Simulation summary

crystal	system	method	configuration coordinate displacement ΔQ for the 0/-1 transition [amu^½ Å]	maximum displacement of any atom between the q = 0 and q = -1 geometries [Å]
wurtzite AlN	beryllium–vacancy defect pair (Be_Al–Va_N), spin state with total moment 0 μB for defect charge 0 and 1 μB for defect charge -1	DD-r²SCAN	1.54	0.15